Simulation summary

B<sub>6</sub>N<sub>3</sub>P<sub>2</sub>As (space group P3m1, trigonal), neutral point defect N<sub>P</sub> (site 2 of 2), relative to the pure elements, supercell of 48 atoms
functional: SevenNet-0 (machine-learned potential)
ΔE<sub>f</sub>: -1.33 eV

Mo<sub>7</sub>Ag (space group P4/mmm, tetragonal), neutral point defect B<sub>i</sub>, 32-atom simulation cell, Ag-rich chemical potentials
functional: r2SCAN meta-GGA
ΔE<sub>f</sub>: 0.87 eV

FeAlSi (space group I4mm, tetragonal), neutral point defect V<sub>Fe</sub>, relative to the pure elements, supercell of 27 atoms
functional: HSE06 hybrid DFT
remark: doubtful: it includes the strain energy of another functional's geometry
ΔE<sub>f</sub>: 2.07 eV

TaAs<sub>2</sub> (space group C2/m, monoclinic), neutral point defect Ta<sub>As</sub> (8-fold site), 36-atom simulation cell, Ta-rich chemical potentials
functional: PET-OMat-S+D3(BJ) (machine-learned potential)
ΔE<sub>f</sub>: 1.77 eV

Cs2MgI4 (space group I4/mmm), neutral Mg vacancy, 35-atom cell, from the pure elements
functional: PET-OMat-S (machine-learned potential)
ΔE<sub>f</sub>: 4.29 eV

BaSi<sub>6</sub> (space group Cmcm, orthorhombic), neutral point defect Si<sub>i</sub>, 28-atom simulation cell, Si-rich chemical potentials
functional: PET-OMat-S (machine-learned potential)
ΔE<sub>f</sub>: 1.89 eV

PtAl<sub>8</sub> (space group I4/mmm, tetragonal), neutral point defect V<sub>Al</sub> (next to 11 Al and 1 Pt), 27-atom simulation cell, Al-rich chemical potentials
functional: r2SCAN meta-GGA
remark: doubtful
ΔE<sub>f</sub>: 0.81 eV

Ca<sub>2</sub>Zn<sub>4</sub>AlGe<sub>3</sub> (space group P-4m2, tetragonal), neutral point defect Al<sub>i</sub>, relative to the pure elements, supercell of 40 atoms
functional: DFT (PBEsol)
remark: doubtful: a label or description may not fit the structure that was computed
ΔE<sub>f</sub>: 2.83 eV

Hf<sub>2</sub>Zr<sub>4</sub>TiN<sub>7</sub> (space group Cm, monoclinic), neutral point defect V<sub>N</sub> (site 4 of 7), relative to the pure elements, supercell of 42 atoms
functional: BEEF-vdW
remark: doubtful: it includes the strain energy of another functional's geometry
ΔE<sub>f</sub>: 2.70 eV

Mg<sub>2</sub>Cd<sub>3</sub>HgTe<sub>6</sub> (space group P3m1, trigonal), neutral point defect V<sub>Cd</sub> (site 1 of 3), relative to the pure elements, supercell of 36 atoms
functional: PBEsol+D3(BJ)
remark: doubtful: it includes the strain energy of another functional's geometry
ΔE<sub>f</sub>: 2.79 eV

V<sub>2</sub>MoSi (space group P4<sub>2</sub>/mmc, tetragonal), neutral point defect v<sub>Mo</sub>, relative to the pure elements, supercell of 32 atoms
functional: r2SCAN meta-GGA
ΔE<sub>f</sub>: 2.69 eV

VFePtPd (space group I-4m2, tetragonal), neutral point defect Fe<sub>Pd</sub>, relative to the pure elements, supercell of 32 atoms
functional: SevenNet-0 (machine-learned potential)
ΔE<sub>f</sub>: 0.21 eV

WMo<sub>7</sub> (space group R-3m, rhombohedral), neutral point defect V<sub>W</sub>, 32-atom simulation cell, Mo-rich chemical potentials
functional: r²SCAN+SOC
remark: doubtful: it includes the strain energy of another functional's geometry
ΔE<sub>f</sub>: 3.17 eV

LaGaSe<sub>2</sub> (space group C2, monoclinic), neutral point defect Se<sub>Ga</sub>, relative to the pure elements, supercell of 32 atoms
functional: DFT-LDA
remark: doubtful: it includes the strain energy of another functional's geometry
ΔE<sub>f</sub>: 1.37 eV

Hf<sub>3</sub>Co<sub>4</sub>Si<sub>4</sub> (space group Immm, orthorhombic), neutral point defect Co<sub>Si</sub> (6-fold site), relative to the pure elements, supercell of 33 atoms
functional: optPBE-vdW
remark: doubtful: it includes the strain energy of another functional's geometry
ΔE<sub>f</sub>: 2.32 eV

TiIr2Ga (space group I4/mmm), neutral Ir-on-Ga antisite, 32-atom cell, from the pure elements
functional: DFT (PBEsol)
ΔE<sub>f</sub>: 1.24 eV